Computed values

| formula | system | method | remark | base-10 logarithm of the equilibrium fractional coverage of the intact adsorbate at 250 °C, without reactions |
|---|---|---|---|---|
| amorphous SiO2 with 4.1 OH per nm² | tris(dimethylamino)(methyl)silane adsorbed, 1.45 nm² cell, gas at 10 Pa | transition-state theory on rev-vdW-DF2//r2SCAN+rVV10 | not checked against measurements; one patch of a glass that a learned potential made; the slab has a lower form | -5.7 |